Computed values

Ca2ZnBiSb in Cmc21, orthorhombic
functional: r2SCAN+rVV10
polar well depth upper bound: 42.9 meV/atom
non-polar reference's energy above the crystal: 42.9 meV/atom

BiScS2 in P1, triclinic
functional: r2SCAN+rVV10
polar well depth upper bound: -12.9 meV/atom
non-polar reference's energy above the crystal: -12.9 meV/atom

BaSrMgBi2 in Cmc21
functional: r2SCAN+rVV10
polar well depth upper bound: 41.7 meV/atom
non-polar reference's energy above the crystal: 41.7 meV/atom